{"formula": "LaNbO4", "sg": "I41/a", "case": "(001) surface, 11.7 Å film", "xc": "GGA-PBE", "mean distance to the nearest neighbour [Å]": 1.964, "distance between the film's outermost nuclei [Å]": 10.57, "shortest distance between two atoms [Å]": 1.831}
{"formula": "beta-Sn", "sg": "I41/amd", "case": "(110) surface, 8.2 Å film", "xc": "GGA-PBE", "remark": "doubtful: it includes the strain energy of another functional's geometry", "surface energy [J/m²]": 0.47, "expt.": "Sn (I41/amd): mean surface energy = 0.68 J/m² (polycrystal)"}